DFT results

4H-SiC, $\mathrm{N_{C}}$–$\mathrm{As_{Si}}$ pair, 4H polytype, charge +1, spin 1/2, on the hexagonal site of C and the quasi-cubic site of Si, about Cs symmetry, nucleus: C with 3 Si at 1.88 to 1.91 Å and 1 As at 1.92 Å, 1.92 Å from the atom with the most spin, mean of 2 alike / HSE06 / smallest-magnitude principal value of the ¹³C hyperfine tensor 7.40 MHz / intermediate-magnitude principal value of the ¹³C hyperfine tensor 7.70 MHz / ¹³C hyperfine tensor eigenvalue with the largest absolute value 22.5 MHz / core spin-polarisation contribution to the ¹³C Fermi contact term -4.05 MHz